Simulation summary

bare Co(0001), surface Co atom (bonded to H and 9 Co, and to B of the adsorbate; 0.1 Å above the adsorbate-free surface's top heavy atom; one of 2 alike) beside the adsorbed product of the step B2H6 → H* + B2H5* (B2H6 dissociates at its B-H bond), coverage 1.19 per nm² / r2SCAN ΔSCF on r2SCAN+rVV10 geometries (remark: its lab check passed, but had no case like this; its calibration, in a metal, may not carry over; the product may have lower forms; about the mean of a spin-split line) / E<sub>B</sub>(Co 2p3/2) (E<sub>F</sub> = 0, calibrated to one experimental line) 778.37 eV